{"formula": "AlCr₈Ti₃", "sg": "R3m, rhombohedral", "xc": "r²SCAN", "ħω_p (intraband, unscreened) [eV]": 3.57, "lowest bare plasma energy over all polarisations [eV]": 3.03, "lowest plasmon excitation energy [eV]": 20.31, "Q_LSP (−ε′/ε″) at 633 nm": 0.10, "fraction of incident sunlight absorbed by an opaque specimen [%]": 35, "daylight transmission at 10 nm thickness [%]": 12}
{"formula": "Nb₂TiTe₂Se₄", "sg": "Cm, monoclinic", "xc": "r2SCAN+rVV10", "EF-referenced center of mass of the occupied Te 5p partial DOS [eV]": -2.60, "Se 4p orbital occupancy per atom": 4.3, "EF-referenced center of mass of the occupied Se 4p partial DOS [eV]": -3.04}
{"formula": "YCsTe₂", "sg": "R-3m, rhombohedral", "xc": "r2SCAN+rVV10", "energy separation between the two highest valence bands [eV]": 0.00}
{"formula": "Lu5Ge3C", "sg": "P63/mcm", "xc": "r²SCAN", "EF-referenced center of mass of the occupied Ge 4p partial DOS [eV]": -2.17, "C 2p orbital occupancy per atom": 3.3, "EF-referenced center of mass of the occupied C 2p partial DOS [eV]": -2.04}
{"formula": "ZrK₂RbF₇", "sg": "Cm, monoclinic", "xc": "r²SCAN", "average volume per atom [Å³/atom]": 18.3}
{"formula": "Ni₁₃Tm₄C₄", "sg": "Cmmm, orthorhombic", "xc": "r²SCAN", "density of states at the Fermi level [per eV per atom]": 0.47}
{"formula": "HfZrRuIr", "sg": "F-43m", "xc": "r²SCAN", "DOS at EF with SOC [per eV per atom]": 0.52, "cohesive energy with SOC [eV per atom]": 6.87}
{"formula": "Ga₂Ru₂YC", "sg": "P4/mmm, tetragonal", "xc": "r²SCAN", "reflectance at 450 nm [%]": 42, "reflectance at 550 nm [%]": 47, "reflectance at 633 nm [%]": 53, "reflectance at 650 nm [%]": 54}
{"formula": "Cs2LiAsBr6", "sg": "Fm-3m", "xc": "r2SCAN+rVV10", "highest NQR transition frequency for Br [MHz]": 122}
{"formula": "U₃PaRb₄Te₈", "sg": "R-3m, rhombohedral", "xc": "r2SCAN+rVV10", "absolute value of the spin moment μS at the Pa site (SOC included) [μ_B]": 1.31, "absolute value of the spin moment μS at the U site (SOC included) [μ_B]": 2.65, "net spin magnetic moment including spin–orbit interaction [μB per formula unit]": 10.59}
{"formula": "In₂ZnHf₆", "sg": "P-62m, hexagonal", "xc": "r²SCAN", "formation energy per atom [eV per atom]": -0.17}
{"formula": "GaScCu₂O₄", "sg": "P-3m1, trigonal", "xc": "r²SCAN", "average partial charge on copper by Bader partitioning [e]": 0.58, "average partial charge on scandium by Bader partitioning [e]": 2.06, "average partial charge on gallium by Bader partitioning [e]": 1.98, "average partial charge on oxygen by Bader partitioning [e]": -1.30}